{"formula": "wurtzite GaAs", "sg": "P63mc", "xc": "DFT-HSE06", "theoretical smallest direct gap [eV]": 1.128, "measured": "GaAs (cubic, F-43m): band gap 1.4 eV (298 K)"}